Calculations on ordered Na0.25Li0.75HSe (#3) with r2SCAN yield a theoretical minimum direct energy gap of 3.271 eV.
Calculations on Cl6 Mg1 Sn1 (#149) with r2SCAN+D3(BJ) yield a theoretical minimum direct energy gap of 2.442 eV.
With GW (G0W0@HSE06), we obtain for Se1 Te1 Zr1 (#24) (+0.5% uniaxial strain along [010]) a theoretical minimum direct energy gap of 2.667 eV and a median energy of optical excitations of 5.068 eV.
Calculations on C16H4F10N4 (#2) (at 2 GPa) with DSH yield a theoretical minimum direct energy gap of 4.967 eV.